Calculated properties

Compound; Symmetry; Functional; Volume-specific absorption cross-section σ_abs/V of a small sphere in H₂O (400–700 nm) [μm²/μm³]; Volume-specific absorption cross-section σ_abs/V of a small sphere in H₂O (700–1350 nm) [μm²/μm³]
Sr-Mg-Sn compound SrMg4Sn3; P4/mmm, #123; r2SCAN meta-GGA; 7.0; 1.5
LaPd4As3; P4/mmm; r2SCAN meta-GGA; 20; 7.7
AuSb2As; R-3m, #166; r2SCAN meta-GGA; 4.6; 0.98
La-Au-Al compound LaAu3Al3; Pmmn, #59; r2SCAN meta-GGA; 17; 5.3
Y-Au-Zn-In compound Y2Au4ZnIn; P4/mmm, #123; r2SCAN meta-GGA; 31; 3.2
Sc-Mg-Zr-Rh compound Sc2MgZrRh4; R-3m, #166; r2SCAN meta-GGA; 18; 5.5
Y2ScTe3 (yttrium scandium telluride); Immm, #71; r2SCAN+rVV10; 25; 16
SrMg3Au3; P63/m; r2SCAN meta-GGA; 23; 3.7